| Formula | Space group | Functional | Result |
|---|---|---|---|
| Pd3P2S8 | P-3m1 | HSE06 | calculated least direct gap 2.80 eV |
| monoclinic As2 Ca1 Fe1 Li1 | No. 10 | r2SCAN | energy of formation -0.8 eV per atom |
| K2LiRhH6 | P-3m1 | G0W0 from r2SCAN (with r2SCAN's spin-orbit coupling added) | calculated least direct gap by G0W0 with spin-orbit coupling 5.42 eV; calculated excess of the least direct gap over the band gap by G0W0 with spin-orbit coupling 0.05 eV |
| rhombohedral Ca1 O6 Pb1 Ti2 | No. 146 | r2SCAN+rVV10 | change of the mean refractive index with pressure 9.08 10⁻³ per GPa; largest stress-optic coefficient 24.1 per TPa; largest acousto-optic figure of merit for longitudinal sound 20 10⁻¹⁵ s³/kg; largest Brillouin figure n⁷p²/ρv 721.5 10⁻⁹ m² s/kg |